We ran PBEsol on HSE06 geometries on interstitial H (charge -1; 9.1 Å into the Si from the interface; nearest its centre are H at 0.0 Å, Si at 1.7 Å and Si at 2.4 Å) in a stack of SiO₂/Si(001) stack (structure 2) (remark: atoms' shifts narrowly missed their lab check; one small model of the interface) and found that its defect-induced initial-state Si 2p core-level shift for one atom 4.3 Å from the defect center is -0.28 eV and its defect-induced initial-state Si 2p binding-energy shift averaged over 4 atoms 4.4 Å from the defect center is -0.26 eV.